{"compound": "tetragonal Ba₂SrV₂O₆ (barium strontium vanadium oxide)", "space_group": "I4/mmm", "method": "PBE+U", "largest local spin magnetic moment μ_spin [Bohr magnetons]": 1.870}